DFT results

Ba₂LaPaAs₄ (P2/m)
functional: r²SCAN+rVV10
electron mass (at 3° from [101]): 0.31 m_e
electron mass (along b): 0.33 m_e
electron mass (at 5° from [10−1]): 1.1 m_e

ammonium heptafluoroprotactinate ((NH₄)₂PaF₇) (P2₁/c)
functional: r²SCAN+rVV10
mean Bader charge (N): -1.16 e
mean Bader charge (H): 0.51 e
mean Bader charge (Pa): 3.32 e
mean Bader charge (F): -0.73 e

Ca₃ThPu₂N₆ (C2/m)
functional: DFT-r2SCAN
electron density of states mass: 6.7 m_e
effective density of conduction states at 300 K: 4.4e+20 per cm³
distance to the next conduction band of its spin: 0.00 eV
distance to the conduction bottom of the other spin: 0.44 eV
hole mass: 0.80 m_e
hole density of states mass: 1.8 m_e

RbSnP2S7 (C2)
functional: r²SCAN+rVV10
field gradient Vzz (Rb): 2.66 ×10²¹ V/m²
field gradient's asymmetry (Rb): 0.76
quadrupole coupling size (Rb): 8.60 MHz
highest NQR line (Rb): 4.70 MHz
field gradient Vzz (Sn): -3.19 ×10²¹ V/m²
field gradient's asymmetry (Sn): 0.44